compound; space group; system; functional; remark; result
Rb4RhO4; C2/m; -; SCAN; doubtful: it includes the strain energy of another functional's geometry; formation energy from the elements -1.34 eV/atom
Cd4HgSeTe4; Cm; (010)-oriented surface, film 9.1 angstroms in thickness; MACE-MPA-0 (machine-learned potential); -; surface energy per unit area 0.15 J/m²
SrPd4Si; Pmma; Ba substituting for Sr, 1 in 4; DFT (PBEsol); -; DOS within ~0.4 eV of EF 0.340 states/eV per atom
KScSe2; -; (11-20) film, about 14 Å thick (on the ordered crystal's own axes), with Ag for the outermost K; DFT (PBEsol); -; electron affinity (EA) 4.15 eV
V6CrGe; Pm-3; neutral Ge-on-Cr antisite defect (Ge_Cr), supercell of 32 atoms; DFT (PBEsol); -; DOS within ~0.4 eV of EF 0.968 states/eV per atom
Y3Sn7; Cmmm; (010)-oriented surface, film 13.1 angstroms in thickness; SevenNet-0 (machine-learned potential); -; surface energy per unit area 0.89 J/m²
pyrochlore Lu2Ir2O7; -; O-site N (N_O) (next to 4 Lu), 1 out of 28; HSE06 hybrid DFT; -; ΔE_sub 5.28 eV
Ti6CO2; P-31m; O-site B (B_O), 1 out of 6; r2SCAN meta-GGA; -; ΔE_sub 5.03 eV
HgZn3STe3; P3m1; neutral Zn-on-Te antisite (next to 4 Zn), 32-atom cell, from the pure elements; MS0; doubtful: it includes the strain energy of another functional's geometry; ΔEf 3.16 eV
Ti3Ni5; Amm2; -; RPA@PBEsol; doubtful: it includes the strain energy of another functional's geometry; formation energy from the elements -0.31 eV/atom
Hf4AlGaN2; P2/m; -; DFT (PBEsol); -; "DOS within ~0.4 eV of EF 0.330 states/eV per atom; ΔH_mix relative to Hf2GaN (R-3m) and Hf2AlN (R-3m) 4.156 meV atom⁻¹"
GaAl2As3; Pm; neutral missing As atom (V_As) (site 1 of 6), supercell of 24 atoms; HSE06 hybrid DFT; doubtful; "calculated largest energy gap near the Fermi level 0.325 eV; M_tot per cell 0.000 μB; highest spin moment of any atom 0.000 μB"
NbPt4Pd2; C2/m; (110)-oriented surface, film 10.7 angstroms in thickness; DFT (PBEsol); -; work function 5.17 eV
Co2CuAl3; P4/mmm; -; BLYP; -; DOS within ~0.2 eV of EF 0.398 states/eV per atom
Hf2TiNi2; Immm; -; DFT (PBEsol); without LO-TO splitting; maximum zone-center phonon frequency (no LO-TO splitting) 273 1/cm
cubic perovskite BaFeO3; -; Ba-site Lu (Lu_Ba), 1 out of 8; HSE06 hybrid DFT; doubtful; spin polarisation in the vicinity of the Fermi level 99.94 %
OsGa2; Fddd; (001)-oriented surface, film 10.9 angstroms in thickness; HSE06 hybrid DFT; doubtful: it includes the strain energy of another functional's geometry; surface energy per unit area 2.12 J/m²
In2Ga6N7Sb; Pm; neutral Ga-on-In antisite defect (Ga_In) (2-fold site), supercell of 32 atoms; DFT (PBEsol); -; "average outward displacement of the defect's nearest neighbors -0.090 angstrom; maximum change in position of a host atom 0.130 angstrom"
Pd4NiAl5; P4/mmm; -; DFT (PBEsol); -; DOS within ~0.4 eV of EF 0.345 states/eV per atom
Au6Ag2Zn3; C2/m; (001)-oriented surface, film 10.3 angstroms in thickness; r2SCAN meta-GGA; -; work function 4.61 eV
Ba5Al6; P-6m2; neutral missing Ba atom (V_Ba) (16-fold site), 33-atom supercell, Al-rich conditions; DFT (PBEsol); -; ΔEf 1.11 eV
W2RuCuAl4; Pmm2; Al-site Zn (Zn_Al) (next to 6 Al, 2 Cu and 4 W), 1 out of 16; r²SCAN+SOC; doubtful: the cells may differ in a second way, such as a distortion that only some of them made, so their differences needn't come from the stated change; DOS within ~0.4 eV of EF 0.489 states/eV per atom
Ga2Al3N3P2; R3m; Si substituting for P (next to 1 Al and 3 Ga), 1 in 8; r²SCAN+SOC; doubtful; ΔE_sub 1.79 eV
RhZn2Ga; P6_3/mmc; (0001)-oriented surface, film 4.0 angstroms in thickness; DFT (PBEsol); doubtful; work function 4.16 eV